DFT results

## gas-phase reaction AlH3(NMe3) + HF → AlH2F(NMe3) + H2
ωB97M(2)//PBE0-D3(BJ) results
reaction enthalpy at 298 K: -181.1 kJ/mol

## (2×1)-reconstructed Si(100) surface with each dimer atom capped by a single H, band of the bend of SiH bonded to three Si (4 modes per cell) at the reacting site before the step Si-H* + HfI4 → Si-HfI3* + HI, in-plane cell area of 1.2 nm²
r2SCAN+rVV10 results
harmonic wavenumber of the band's lowest mode: 613 cm-1
harmonic wavenumber of the band's highest mode: 621 cm-1